Calculations on Pt(CH2CHCH2)2* ⟶ Pt(CH2CHCH2)(CH2CHCH)* + H* on a 15.8 nm⁻² Si-precovered, Si-terminated PtSi(011) surface (b < a < c) (periodic surface cell of 1.58 square nanometres) with r2SCAN+rVV10//rev-vdW-DF2 (remark: the same calculation in rev-vdW-DF2 missed its lab check on clean surfaces' barriers; the surface itself rearranges; the layer rearranges into a higher form than its reference, and a lower one may exist; the search may have missed a lower arrangement of the layer) yield a reaction barrier measured from the adsorbed reactant of 1.47 eV and a transition-state energy referenced to the vapour-phase reactant of -1.81 eV. Calculations on the reaction IrCp(CO)2* → IrCp(CO)* + CO* on Ir(111) precovered with 5.6 CO per nm² (periodic surface cell of 1.61 square nanometres) with RPBE//rev-vdW-DF2 (remark: an adsorbate's ring lies on the surface, and has nearly left its metal; the reactant is unbound in this method, so this means little) yield a reaction barrier measured from the adsorbed reactant of 0.24 eV. With RPBE//rev-vdW-DF2, we obtain for SiH3CH3* dissociation into SiH2CH3* and H* on Si-terminated NiSi2(111) with 15.6 preadsorbed Ni atoms per nm² (periodic surface cell of 1.15 square nanometres) (remark: the top lies below the separated reactants or products) a reaction barrier measured from the adsorbed reactant of 0.08 eV, an E_a of the reverse step, with the products adsorbed apart as the reference of -0.01 eV and a transition-state energy referenced to the vapour-phase reactant of -0.78 eV. Calculations on the bond scission of adsorbed AlH(CH3) that gives AlH* and CH3* on the Al-terminated (10-11) surface of Ni2Al3 with r2SCAN+rVV10//rev-vdW-DF2 (remark: the same calculation in rev-vdW-DF2 missed its lab check) yield a reaction barrier measured from the adsorbed reactant of 0.56 eV. With RPBE//rev-vdW-DF2, we obtain for the reaction Hf(CH3O)(MeCp)(CH3)* → Hf(MeCp)(CH3)* + CH3O* on Hf/N-terminated HfN(100) a reaction barrier measured from the adsorbed reactant of 1.12 eV. Calculations on WOCl4* dissociation to WCl4* + O* over O-precovered (12.1 nm⁻²), Si-terminated tetragonal WSi2(112) (periodic surface cell of 1.24 square nanometres) with rev-vdW-DF2 (remark: this method missed its lab check on clean surfaces' barriers; the surface itself rearranges; it may split as it lands; the barrier may be far too high, as the path may not begin at the reactant's lowest pose; the layer rearranges into a higher form than its reference, and a lower one may exist; may include a further rebuilding of the surface) yield a reaction barrier measured from the adsorbed reactant of 2.15 eV. With optB88-vdW//rev-vdW-DF2, we obtain for the reaction Mo(N(CH3)2)4* → Mo(N(CH3)2)3* + N(CH3)2* on Si-terminated tetragonal MoSi2(112) precovered with 19.4 Mo per nm² (periodic surface cell of 1.65 square nanometres) (remark: the same calculation in rev-vdW-DF2 missed its lab check on clean surfaces' barriers) a reaction barrier measured from the adsorbed reactant of 0.23 eV and a transition-state energy referenced to the vapour-phase reactant of -4.95 eV. With r2SCAN+rVV10//rev-vdW-DF2, we obtain for CHCHCHCHC* → CHCCHCHC* + H* on Al/Cu-terminated η2-CuAl(001) (axes b < c < a) (remark: the same calculation in rev-vdW-DF2 missed its lab check) a reaction barrier measured from the adsorbed reactant of 1.54 eV. Calculations on the transfer of one chlorine atom from RhCl3* to the surface, leaving RhCl2*, on RhAl(110) (Al/Rh-terminated, 7.9 preadsorbed CH3/nm²) (periodic surface cell of 1.01 square nanometres) with RPBE//rev-vdW-DF2 (remark: an adsorbed state may be short-lived; the reactant is unbound in this method, so this means little) yield a reaction barrier measured from the adsorbed reactant of 0.27 eV. With rev-vdW-DF2, we obtain for the reaction Ru(EtCp)2* → Ru(EtCp)* + (EtCp)* on Ru(10-15) precovered with 11.8 H per nm² (1.69 nm² cell) (remark: this method missed its lab check on clean surfaces' barriers; an adsorbate's ring lies on the surface, and has nearly left its metal; an adsorbed state may be short-lived) a reaction barrier measured from the adsorbed reactant of 0.55 eV. With optB88-vdW//rev-vdW-DF2, we obtain for the reaction Sc(Me-amd)3* → Sc(Me-amd)2* + Me-amd* on Al/Sc-terminated Al3Sc(111) precovered with 2.5 CH3CH(CH2)CH3 per nm² (2.03 nm² cell, Me-amd: N,N'-dimethylacetamidinate) (remark: the same calculation in rev-vdW-DF2 missed its lab check on clean surfaces' barriers) a reaction barrier measured from the adsorbed reactant of 1.11 eV, a transition-state energy referenced to the vapour-phase reactant of -1.18 eV and a change in transition-state energy from the clean surface, with both energies relative to the gas of 1.43 eV. With rev-vdW-DF2, we obtain for the reaction AlH3(N(CH3)3)* → AlH2(N(CH3)3)* + H* on Al/Ru-terminated RuAl(110) (remark: this method missed its lab check; it probably has a faster way to split) a reaction barrier measured from the adsorbed reactant of 0.07 eV and a transition-state energy referenced to the vapour-phase reactant of -3.64 eV. With rev-vdW-DF2, we obtain for the reaction Ni(iPr-amd)2* → Ni(CH3CH(CH3)NC(CH3)NC(CH3)CH3)(iPr-amd)* + H* on Al/Ni-terminated NiAl(110) precovered with 1.8 CH3CH(CH2)CH3 per nm² (1.64 nm² cell, iPr-amd: N,N'-diisopropylacetamidinate) (remark: this method missed its lab check on clean surfaces' barriers) a reaction barrier measured from the adsorbed reactant of 1.19 eV. Calculations on the reaction AlCl3* → AlCl2* + Cl* on Al-terminated γ-TiAl(110) precovered with 4.4 N(CH3)2 per nm² (periodic surface cell of 1.37 square nanometres) with rev-vdW-DF2 (remark: this method missed its lab check on clean surfaces' barriers; the surface itself rearranges; the layer rearranges into a higher form than its reference, and a lower one may exist; the saddle has no imaginary mode on a rigid slab) yield a reaction barrier measured from the adsorbed reactant of 0.33 eV. With optB88-vdW//rev-vdW-DF2, we obtain for the reaction Hf(CH3O)(MeCp)(CH3)* → Hf(CH3O)(CH3)* + (MeCp)* on Si-terminated HfSi(210) (axes b < c < a) (remark: the same calculation in rev-vdW-DF2 missed its lab check; the barrier may be too low, as DFT didn't follow the whole path; a much lower path may exist) a reaction barrier measured from the adsorbed reactant of 1.83 eV. Calculations on dissociation of adsorbed SiF2I2 into SiFI2* and F* on Si-terminated Mo5Si3(110) with r2SCAN+rVV10//rev-vdW-DF2 (remark: the same calculation in rev-vdW-DF2 missed its lab check; the path may rise further; only an estimate, as no saddle converged) yield a reaction barrier measured from the adsorbed reactant of 0.17 eV and a transition-state energy referenced to the vapour-phase reactant of -0.42 eV. Calculations on the elementary step CH3CH2CH2C* → CH3CH2CHC* + H* on the Al/Cu-terminated θ-CuAl2(101) surface with rev-vdW-DF2 (remark: this method missed its lab check) yield a reaction barrier measured from the adsorbed reactant of 0.94 eV. With RPBE//rev-vdW-DF2, we obtain for RhCl3(ads) → RhCl2(ads) + Cl(ads) on Si-terminated RhSi(011), MnP structure with axes b < a < c, at an Rh precoverage of 20.2 nm⁻² (periodic surface cell of 1.58 square nanometres) (remark: an adsorbed state may be short-lived; it may split as it lands; the saddle is mainly another motion than the bond's breaking) a reaction barrier measured from the adsorbed reactant of 0.23 eV. With r2SCAN+rVV10//rev-vdW-DF2, we obtain for NiCl2* dissociation to NiCl* + Cl* on the Ni/Si termination of NiSi(111), Cl-precovered at 6.9 nm⁻² (periodic surface cell of 1.16 square nanometres) (remark: the same calculation in rev-vdW-DF2 missed its lab check on clean surfaces' barriers; the layer rearranges into a higher form than its reference, and a lower one may exist; the saddle has no imaginary mode on a rigid slab) a reaction barrier measured from the adsorbed reactant of 0.59 eV and an E_a of the reverse step, with the products adsorbed apart as the reference of 1.03 eV. With RPBE//rev-vdW-DF2, we obtain for the reaction CHCHCHCHCH* → CHCHCCHCH* + H* on Co/Si-terminated CoSi2(110) a reaction barrier measured from the adsorbed reactant of 0.61 eV. Calculations on CHCCO* → CHC* + CO* on Rh(100) with optB88-vdW//rev-vdW-DF2 (remark: the same calculation in rev-vdW-DF2 missed its lab check) yield a reaction barrier measured from the adsorbed reactant of 0.44 eV. With optB88-vdW//rev-vdW-DF2, we obtain for SiH3N(CH3)2* dissociation into SiH2N(CH3)2* and H* on Si-terminated TaSi2(10-12) with 7.9 preadsorbed Cl atoms per nm² (periodic surface cell of 1.53 square nanometres) (remark: the same calculation in rev-vdW-DF2 missed its lab check on clean surfaces' barriers; the surface itself rearranges; the layer rearranges into a higher form than its reference, and a lower one may exist; an adsorbed state may be short-lived; it may split as it lands; the layer has a lower arrangement that the search missed; may include a further rebuilding of the surface) a reaction barrier measured from the adsorbed reactant of 0.14 eV. With r2SCAN+rVV10//rev-vdW-DF2, we obtain for Mo(NH3)P(PF3)2* dissociation to Mo(NH3)(PF3)2* and P* on the Mo/N termination of β-Mo2N(001) (remark: the same calculation in rev-vdW-DF2 missed its lab check; only an estimate, as no saddle converged) a reaction barrier measured from the adsorbed reactant of 0.15 eV. Calculations on the NO(a) → N(a) + O(a) dissociation step on the Pt(111) facet with rev-vdW-DF2 (remark: this method missed its lab check) yield a reaction barrier measured from the adsorbed reactant of 2.10 eV.